According to rev-vdW-DF2, atomic Cl adsorbed on Al-terminated θ-CuAl2(001) precovered with 10.9 N per nm² (in-plane cell area 1.46 nm²) (remark: the surface itself rearranges; may include a further rebuilding of the surface) has a net Bader charge on the adsorbate of -0.84 e, a work function change on adsorption of 0.35 eV and a highest harmonic wavenumber of the adsorbate of 243 cm-1.

According to r2SCAN+rVV10, SiMe3Cl adsorbed on Mo(110), with half a layer of O in threefold hollows (2×1) (coverage 0.89 per nm², intact) (remark: at best metastable, as a reacted form is lower in r2SCAN+rVV10) has a net Bader charge on the adsorbate of 0.05 e and a work function change on adsorption of -1.16 eV.

According to r2SCAN+rVV10, SiMe3(NMe2) adsorbed on α-cristobalite SiO2(101) with 4.9 single silanols per nm² (undissociated, 0.61 molecules/nm²) has a net Bader charge on the adsorbate of 0.12 e and a vacuum level shift on adsorption of -0.50 eV.

At the rev-vdW-DF2 level, CH3N(CH2)NH2 adsorbed on the Ir(111) surface shows a net Bader charge on the adsorbate of 0.09 e, a work function change on adsorption (one adsorbate per 1.03 nm²) of -1.68 eV and a highest harmonic wavenumber of the adsorbate of 3310 cm-1.

At the rev-vdW-DF2 level, Cl(ads) on tetragonal MoSi2(112) with Si termination and 12.1 O(ads) per nm² already present (in-plane cell area 1.24 nm²) (remark: the surface itself rearranges; the layer has a lower arrangement that the search missed; may include a further rebuilding of the surface) shows a net Bader charge on the adsorbate of -0.73 e, a work function change on adsorption of 0.20 eV and a highest harmonic wavenumber of the adsorbate of 335 cm-1.

According to rev-vdW-DF2, the cyclo[C(CH2CH3)CH2CH2CH2CH2CH2] surface species on ruthenium (10-15) has a net Bader charge on the adsorbate of -0.10 e, a work function change on adsorption (one adsorbate per 1.35 nm²) of -0.79 eV and a highest harmonic wavenumber of the adsorbate of 3011 cm-1.

At the rev-vdW-DF2 level, PH2 on a NiSi(010) surface terminated by both Ni and Si atoms (indexed with b < a < c) shows a net Bader charge on the adsorbate of -0.35 e, a work function change on adsorption (one adsorbate per 1.16 nm²) of -0.31 eV and a highest harmonic wavenumber of the adsorbate of 2294 cm-1.

At the r2SCAN+rVV10 level, WCl6 on the Si(100)-(2×1):Cl surface, one Cl on every dimer atom (undissociated, 0.85 molecules/nm²) shows a net Bader charge on the adsorbate of -0.01 e and a vacuum level shift on adsorption of 0.03 eV.

According to rev-vdW-DF2, Ti(CH3CH(CH3)OH)(CH3CH(CH3)O)2(NH) adsorbed on N/Ti-terminated TiN(100) has a net Bader charge on the adsorbate of -0.56 e, a work function change on adsorption (one adsorbate per 1.34 nm²) of -0.73 eV and a highest harmonic wavenumber of the adsorbate of 3433 cm-1.

At the rev-vdW-DF2 level, CHCHCHCCHO adsorbed on the Cu(111) surface shows a net Bader charge on the adsorbate of -0.99 e, a work function change on adsorption (one adsorbate per 0.9 nm²) of -0.64 eV and a highest harmonic wavenumber of the adsorbate of 3015 cm-1.

At the r2SCAN+rVV10 level, TiCl4 adsorbed on hydroxylated hexagonal La2O3(0001), with 10.0 OH per nm² (coverage 0.83 per nm², intact) (remark: one of several forms of this termination; the surface is metastable, as it has a lower form; a bond of the surface opens) shows a net Bader charge on the adsorbate of -0.57 e and a vacuum level shift on adsorption of 1.70 eV.

According to r2SCAN+rVV10, SiH4 on the bare aluminum (111) surface (undissociated, 0.91 molecules/nm²) (remark: some Bader basins are ill defined) has a net Bader charge on the adsorbate of -0.04 e.

At the rev-vdW-DF2 level, CHC on Rh(111) with 4.0 preadsorbed CH3C per nm² (in-plane cell area 1.01 nm²) shows a net Bader charge on the adsorbate of -0.56 e, a work function change on adsorption of -0.09 eV and a highest harmonic wavenumber of the adsorbate of 3054 cm-1.

At the rev-vdW-DF2 level, CH3C on the mixed cobalt/silicon-terminated CoSi (100) surface shows a net Bader charge on the adsorbate of -1.52 e, a work function change on adsorption (one adsorbate per 1.17 nm²) of -0.21 eV and a highest harmonic wavenumber of the adsorbate of 2977 cm-1.

At the rev-vdW-DF2 level, Ru(Me-amd)(CO)2 adsorbed on Al-terminated RuAl(100) (Me-amd: N,N'-dimethylacetamidinate) (remark: some starts fell apart, so it may be short-lived) shows a net Bader charge on the adsorbate of -3.14 e, a work function change on adsorption (one adsorbate per 1.61 nm²) of -0.06 eV and a highest harmonic wavenumber of the adsorbate of 3055 cm-1.

According to r2SCAN+rVV10, HfBr4 on Co(0001)-(1×1)-H with H in fcc hollow sites (undissociated, 1.19 molecules/nm²) has a net Bader charge on the adsorbate of 0.00 e, a work function change on adsorption of -0.03 eV and a magnitude of the adsorbate's Hirshfeld spin moment of 0.00 μB.

According to r2SCAN+rVV10, SiH3(NMe2) adsorbed on amorphous Si3N4 with 4.3 NH2 and 4.3 NH per nm² (undissociated, 0.86 molecules/nm²) (remark: one small patch, and a learned potential made the glass; the surface is metastable, as it has a lower form) has a net Bader charge on the adsorbate of -0.02 e and a vacuum level shift on adsorption of 0.15 eV.

According to r2SCAN+rVV10, CO on clean C54-TiSi2(001) (undissociated, 0.64 molecules/nm²) (remark: the thin slab distorts; the surface is metastable, as it has a lower form) has a net Bader charge on the adsorbate of -2.03 e and a work function change on adsorption of 0.27 eV.

According to r2SCAN+rVV10, BF3 adsorbed on hydroxylated α-Al2O3(0001), with 15.3 bridging OH per nm² (coverage 0.73 per nm², intact) has a net Bader charge on the adsorbate of -0.08 e and a vacuum level shift on adsorption of 0.87 eV.

At the rev-vdW-DF2 level, WBr adsorbed on the W(110) surface (remark: some starts fell apart, so it may be short-lived) shows a net Bader charge on the adsorbate of -0.20 e, a work function change on adsorption (one adsorbate per 1.14 nm²) of 0.40 eV and a highest harmonic wavenumber of the adsorbate of 264 cm-1.

At the rev-vdW-DF2 level, TiCpCl adsorbed on Al-terminated Al3Ti(110) shows a net Bader charge on the adsorbate of -0.20 e, a work function change on adsorption (one adsorbate per 1.4 nm²) of -0.32 eV and a highest harmonic wavenumber of the adsorbate of 3159 cm-1.

According to r2SCAN+rVV10, EtSH adsorbed on Ge(100)-(2×1), with one H on each dimer atom (undissociated, 0.78 molecules/nm²) has a net Bader charge on the adsorbate of -0.01 e and a vacuum level shift on adsorption of -0.26 eV.

At the rev-vdW-DF2 level, CHOH on the mixed cobalt/silicon-terminated CoSi2 (110) surface shows a net Bader charge on the adsorbate of -1.04 e, a work function change on adsorption (one adsorbate per 1.21 nm²) of 0.11 eV and a highest harmonic wavenumber of the adsorbate of 3471 cm-1.